Computed values

- Al<sub>2</sub>Zr<sub>9</sub>Sc (space group P4/mmm), (1 0 0) face: r2SCAN surface energy 1.6 J/m²
- HoAu<sub>3</sub>N<sub>20</sub>O<sub>56</sub> (space group P-1), (1 0 -1) face: r²SCAN+rVV10 surface energy 0.2 J/m²
- BiYCaSe<sub>4</sub> (space group P2/m), (1 0 -1) face: r2SCAN surface energy 0.4 J/m²
- Ga<sub>5</sub>Sr<sub>6</sub>N (space group R-3c), (10-14) face: r2SCAN surface energy 0.7 J/m²
- Sc<sub>2</sub>CaO (space group R-3m), (10-17) face: r2SCAN surface energy 0.7 J/m²
- Gd<sub>2</sub>Te<sub>5</sub> (space group Cmcm), (0 1 0) face: r²SCAN+rVV10 surface energy 0.2 J/m²
- Er2Al (space group Pnma), (102) surface: r2SCAN surface energy 1.4 J/m²
- GdB2O4(OH) (space group P21/c), (100) surface: r2SCAN surface energy 0.6 J/m²